The reaction Si-CH3 + H2 → Si-H + CH4 of one molecule with one Si-CH3 bond in porous methylated silica glass (SiCOH) containing two CH3 groups per three Si (modeled by Si$_{27}$C$_{18}$O$_{45}$H$_{54}$) (at a typical Si–C linkage of 1.84 Å, target Si bonded to 3 O and 1 C, leaving C to 3 H and 1 Si, with Si–C–X angles of 111°, 111° and 111°) was studied in transition-state theory on r2SCAN+rVV10 (remark: not checked against measurements; the glass is a bond-switching model; other bonds change too; may be several orders of magnitude too high; no tunnelling or back reaction), where its log10 of the rate constant in s⁻¹ (once the molecule is beside the bond, 25 °C) equals -42.3 and its log10 of the rate per bond in s⁻¹ (in equilibrium with the gas at 1 bar, 25 °C) equals -45.5.
The [011]-oriented step edge on the aluminum-terminated (100) face of cubic NiAl (nickel monoaluminide) (Pm-3m, cubic) (unreconstructed, one layer high, from the vicinal (5 -1 1) surface with terraces 10.1 Å wide, second lowest-energy edge termination in PBEsol at midway chemical potentials, whose least coordinated atom is Al with 6 neighbours, stoichiometric, for the Al atom with 10 neighbours within 2.98 Å) was studied in GGA-PBEsol, where its outward displacement from the bulk site (normal to the vicinal surface) equals 0.12 Å and its mean change in its bond lengths from the bulk equals 0.9 %.